| compound | symmetry | system | theory | result | measured |
|---|---|---|---|---|---|
| As2O3 | Fdd2 | - | r2SCAN+rVV10 | density 3.74 g cm⁻³; E_compound − E_competing phases 24 meV atom⁻¹; cohesion energy 4.21 eV atom⁻¹ | As2O3 (arsenolite, Fd-3m): density 3.89 g/cm³ (molecular As4O6 form); As2O3 (phase not stated): cohesive energy 4.16 eV per atom (heats of formation) |
| Y2Fe12Co5 | R-3m | - | DFT (r2SCAN) | net magnetic moment μ 2.1 μ_B/atom | - |
| LuCdAl | Imma | - | DFT (r2SCAN) | ΔH_f -0.3 eV atom⁻¹ | - |
| BaBiO(BO3) | C2/m | - | DFT (r2SCAN) | density 6.40 g cm⁻³; E_compound − E_competing phases 15 meV atom⁻¹; cohesion energy 5.51 eV atom⁻¹ | - |
| FrCsSe2 | I-4m2 | - | DFT (r2SCAN) | net magnetic moment μ 0.0 μ_B/atom | - |
| NbRu3Sn2 | P-3m1 | - | DFT-PBE | net magnetic moment μ 0.1 μ_B/atom | - |
| Rh2O3 | Fddd | - | DFT (r2SCAN) | density 7.20 g cm⁻³; E_compound − E_competing phases 167 meV atom⁻¹; cohesion energy 4.61 eV atom⁻¹ | Rh2O3 (phase not stated): density 8.2 g/cm³ (described as amorphous powder) |
| TiBeP | P4/nmm | - | DFT (r2SCAN) | volume per atom 12 Å^3/atom | - |
| Ni4BeB | P6222 | - | DFT (r2SCAN) | net magnetic moment μ 0.0 μ_B/atom | - |
| K8Li8Cd3S11 | I-4m2 | compare: mixture | DFT-PBEsol | PBEsol equilibrium volume 21.68 Å^3/atom; formation energy calculated with the PBEsol functional -1.123 eV atom⁻¹ | - |
| Eu2ReC3H | Immm | - | DFT (r2SCAN) | net magnetic moment μ 0.0 μ_B/atom | - |
| Li7Ni4Si4 | P-43m | no spin | DFT (r2SCAN) | ΔH_f -0.3 eV atom⁻¹ | - |
| K2TiF6 | P63mc | - | hybrid DFT (HSE06) | calculated lowest direct bandgap 7.33 eV; density 2.80 g cm⁻³; E_compound − E_competing phases 16 meV atom⁻¹ | K2TiF6 (P-3m1): density 3.012 g/cm³ (relative density) |
| Ni2OsIr3 | P4/mmm | treated as non-magnetic | DFT (r2SCAN) | rigidity modulus 177 GPa; Young's modulus E 449 GPa | - |
| Hf(OH)N | Pnma | - | r2SCAN+D4 | ΔH_f -1.9 eV atom⁻¹ | - |
| Ni3Sn | Pmmn | - | DFT-PBE | density 9.41 g cm⁻³; E_compound − E_competing phases 9 meV atom⁻¹; cohesion energy 4.53 eV atom⁻¹; electronic density of states at the Fermi level N(E_F) 0.62 per eV per atom | - |